{"formula": "ilmenite-type O₃SnTi", "xc": "PET-MAD-S 1.6 (machine-learned potential)", "mean κ_lat (T = 300 K) [W/m·K]": 7.629, "phonon thermal conductivity κ_ph in the plane normal to c at 300 K [W/m·K]": 9.974, "κ_L,c(300 K) [W/m·K]": 2.939, "average κ_L at 300 K (isotopically pure) [W/m·K]": 7.714}
{"formula": "AsIn₅N₂P₂", "sg": "R3m, No. 160", "case": "+2.4% biaxial strain in the (0001) plane", "xc": "hybrid DFT (HSE06)", "near-Fermi-level density of states (DOS, window half-width ≈ 0.2 eV) [states/eV per atom]": 0.052, "energy difference ΔE with respect to the unstrained lattice [meV atom⁻¹]": 11.10, "half-trace of the in-plane stress tensor (compression negative) [GPa]": 3.302}